Calculated properties

formula  symmetry  system  method  remark  result
CsCl-type lithium auride  Pm$\bar{3}$m  -  WC  doubtful  average v$_F$ 9.082 10⁵ m/s
Cd2SSe  P4/mmm  -  LDA  -  average v$_F$ 3.922 10⁵ m/s
B2 rhodium aluminide  -  -  AM05  doubtful  average v$_F$ 5.273 10⁵ m/s
BaPtSb  P-6m2  -  WC  doubtful  average v$_F$ 4.246 10⁵ m/s
PbVN2  R-3m  -  r2SCAN  -  average v$_F$ 5.008 10⁵ m/s
Sn3Sb  Pmmm  -  PBEsol  doubtful  average v$_F$ 9.287 10⁵ m/s
α-hafnium  -  -  r2SCAN  doubtful  average v$_F$ 4.274 10⁵ m/s
BaSi  Cmcm  -  rSCAN  doubtful  average v$_F$ 3.107 10⁵ m/s
trigonal Ti$_2$Se  P$\bar{3}$m1  -  PBE  -  average v$_F$ 1.854 10⁵ m/s
cubic Fe$_3$Ni  Fm$\bar{3}$m  P = 3 GPa  PBEsol  -  average v$_F$ 1.992 10⁵ m/s; spin polarisation near the Fermi level -61.64 %; highest spin magnetic moment among all atomic sites 2.612 μ_B
rhombohedral Gd$_2$SeP  R$\bar{3}$m  -  PBE  -  average v$_F$ 4.133 10⁵ m/s; highest spin magnetic moment among all atomic sites 6.935 μ_B
tetragonal LuAu$_2$  I4/mmm  -  TPSS  doubtful  average v$_F$ 7.306 10⁵ m/s
alpha-Ti  P63/mmc  +1.5% uniaxial strain along [1-100], other dimensions held  WC  doubtful  average v$_F$ 2.484 10⁵ m/s
cubic MgAu  Pm$\bar{3}$m  same cell size and shape as LiAu  PBE  doubtful  average v$_F$ 14.06 10⁵ m/s
body-centered cubic silver  -  -  LDA  -  average v$_F$ 13.95 10⁵ m/s; C$_{11}$ 126.5 GPa; C$_{12}$ 139.1 GPa; C$_{44}$ 74.85 GPa
cubic YZn  Pm$\bar{3}$m  same cell size and shape as LaZn  LDA  doubtful  average v$_F$ 2.995 10⁵ m/s